ωB97M-V//r2SCAN+rVV10 gives the reaction O-H* + Mo(C6H6)2 → O-Mo(C6H6)(C6H6·H)* at a full inhibitor layer of bis(dimethylamino)dimethylsilane (bound by SiMe2(NMe2)2 + H* → SiC4H12N* + C2H7N; 2.1 per nm²) on OH-terminated amorphous SiO2 (4.1 OH nm⁻²) (supercell area of 1.45 nm²) (remark: not checked against measurements; a structure isn't fully relaxed; one patch of a glass that a learned potential made; the slab has a lower form) a transition-state level, with the zero of energy at the separated reactants of 1.90 eV, an E_TS(inhibited) − E_TS(uninhibited), each at its best site of 1.83 eV and a reaction energy to the adsorbed products, relative to the separated reactants of 0.92 eV.